First-principles data

Within r²SCAN, hexagonal Ti4Au5C3 (P6_3/mmc) (face: (0 0 1), rich: Au) is found to have a surface energy of the most stable (001) termination in the Au-rich limit of 0.80 J m-2.